Calculated properties

rhombohedral ZnAs2Te (R3m, rhombohedral), +1% biaxial strain in the (0001) plane by HSE06+D3 => computed direct gap Eg,dir 1.107 eV, harmonic mean of the directional hole effective masses 0.303 m_0, strain energy per atom 1.672 meV/atom, average in-plane normal stress (+ tensile, − compressive) 1.141 GPa
trigonal SbI3 (P-31m, trigonal) by DFT-HSE06 => computed direct gap Eg,dir 2.298 eV; vs lab value: SbI3 (R-3): band gap 2.2 eV